DFT results

r2SCAN on HSE06 geometries gives P$_{N}$ in wurtzite AlN [P6$_{3}$mc] (charge +3, spin 1/2, about C1 symmetry, nucleus: Al with 3 N at 1.82 to 1.87 Å and 1 P at 2.22 Å, 2.22 Å from the atom with the most spin) (remark: a lower, rearranged state exists; the isotropic part lacks core polarization) an isotropic hyperfine parameter a for ²⁷Al of -15.1 MHz and an axial part b of the aluminum-27 hyperfine interaction (A∥ = A$_{iso}$ + 2b) of -0.35 MHz.
DD-PBE0 on HSE06 geometries gives the Va$_{Al}$-C$_{Al}$ associate in alpha-Al$_{2}$O$_{3}$ [R$\bar{3}$c] (charge -1, spin 1/2, about C1 symmetry, nucleus: Al with 6 O at 1.80 to 2.05 Å, 1.94 Å from the atom with the most spin) (remark: the isotropic part lacks core polarization) an isotropic hyperfine parameter a for ²⁷Al of -20.2 MHz and an axial part b of the aluminum-27 hyperfine interaction (A∥ = A$_{iso}$ + 2b) of 1.12 MHz.
HSE06 gives the F$_{i}$-Al$_{Hf}$ associate in monoclinic HfO$_{2}$ (charge -1, spin 1/2, about C1 symmetry, nucleus: Al with 5 O at 1.83 to 2.13 Å, part of the defect, 3.58 Å from the atom with the most spin) (remark: this charge is never the stable one; the isotropic part lacks core polarization) an isotropic hyperfine parameter a for ²⁷Al of -0.17 MHz and an axial part b of the aluminum-27 hyperfine interaction (A∥ = A$_{iso}$ + 2b) of 0.32 MHz.
r2SCAN on HSE06 geometries predicts that Al on Zn's site next to N on O's site in InGaZnO4 [P2/m] (Ga and Zn ordered in rows, charge +1, spin 1/2, on the O site with 2 Ga and 2 Zn at a mean 2.03 Å, about Cs symmetry, nucleus: Al with 4 O at 1.79 to 2.22 Å and 1 N at 1.91 Å, part of the defect, 1.91 Å from the atom with the most spin) (remark: the isotropic part lacks core polarization) has an isotropic hyperfine parameter a for ²⁷Al of -34.1 MHz and an axial part b of the aluminum-27 hyperfine interaction (A∥ = A$_{iso}$ + 2b) of 0.68 MHz.
DD-PBE0 on HSE06 geometries predicts that the B$_{Si}$-Al$_{Si}$ associate in quartz (SiO$_{2}$) [P3$_{2}$21] (charge -1, spin 1/2, about C1 symmetry, nucleus: Al with 4 O at 1.70 to 1.84 Å, part of the defect, 1.84 Å from the atom with the most spin) (remark: HSE06, which gave the structure, may spread the hole too far; the isotropic part lacks core polarization) has an isotropic hyperfine parameter a for ²⁷Al of -25.6 MHz and an axial part b of the aluminum-27 hyperfine interaction (A∥ = A$_{iso}$ + 2b) of 1.08 MHz.